Ni₂SrSb₂ (P3̄m1) / PET-OMat-S (machine-learned potential) / wavenumber of the lowest-lying optical phonon at the Brillouin zone centre (negative if imaginary): 50.10 1/cm
ZnPbMg₂Se₄ (I4̄2m), at the lattice parameters of Mg₂HgZnSe₄ / HSE06 / wavenumber of the lowest-lying optical phonon at the Brillouin zone centre (negative if imaginary): 30.82 1/cm